Simulation summary

* trigonal MgHg2S3(11-20) surface (#156), 4.1 Å thick film: PBEsol+D3(BJ) ionization energy 5.97 eV